DFT results

| formula | symmetry | case | method | remark | result | experiment |
|---|---|---|---|---|---|---|
| MgSnN2 | P3m1 | - | SevenNet-l3i5 (machine-learned potential) | without LO-TO splitting | highest Γ-point phonon frequency 599 cm^-1 | - |
| zinc-blende GaAs | F-43m | uniaxial [001] strain of -2% | GW (G₀W₀@LDA) | doubtful: a single step from semilocal orbitals may not be sound here | computed smallest direct gap 0.414 eV | unstrained GaAs (zincblende, F-43m): band gap 1.42 eV (298 K) |
| tetragonal LaPd2Sb2 | P4/nmm | - | DFT-PBE | - | V/N 23.4 A^3/atom | - |
| cubic NiRh2O4 | - | - | DFT-PBEsol | not the ground state | formation enthalpy -0.68 eV per atom | - |
| monoclinic CdMg2CoO4 | Pm | - | DFT-PBEsol | doubtful | N(E) within ~0.2 eV of E_F 0.102 states/eV per atom; spin polarization P close to the Fermi level -83.64 % | - |
| wurtzite AlN | P63mc | - | MACE-MPA-0 (machine-learned potential) | - | VRH shear modulus G 107.5 GPa; polycrystalline Young's modulus (Hill) 267.8 GPa; C11 360.7 GPa; C12 133.0 GPa; C13 90.22 GPa; C33 262.5 GPa | shear modulus 131 GPa, Young's modulus 340 GPa (98% AlN ceramic), C11 411 GPa (wurtzite, single crystal, Brillouin scattering), C12 149 GPa, C13 99 GPa, C33 395 GPa (wurtzite) |
| cubic BiFeTe3 | Pm-3m | - | r²SCAN+rVV10 | doubtful | total magnetic moment per atom 0.60 Bohr magnetons per atom | - |
| hexagonal Mn2SbPb | P-6m2 | -1% isotropic strain within the (0001) plane | DFT-PBE | - | length of lattice vector a 4.094 angstrom; lattice parameter c 5.802 angstrom; calculated density 8.652 g/cm3; mean NN distance 2.763 angstrom; minimum first-shell distance around Pb 2.795 angstrom; distance from Pb to its farthest first-shell neighbor 2.795 angstrom | - |
| TiO2 | P6222 | +2% biaxial strain in the (10-10) plane | PET-OMat-S (machine-learned potential) | - | strain energy E_s 4.194 meV/atom; mean in-plane normal stress in the tension-positive convention 1.734 GPa | - |
| NaCl-type RbBr | - | +2% isotropic strain within the (001) plane | PBE0@PBE | - | computed smallest direct gap 6.147 eV | unstrained RbBr (rocksalt, Fm-3m): band gap 7.4 eV |
| monoclinic ordered In0.5Ga0.5S | Pm | - | HSE06@PBE | - | computed smallest direct gap 1.803 eV | - |
| orthorhombic Ni8As6BiSb | Fmm2 | ε = +3% along [001], all other strain components zero | SevenNet-l3i5 (machine-learned potential) | - | strain energy E_s 5.669 meV/atom; tension-positive uniaxial stress 3.699 GPa | - |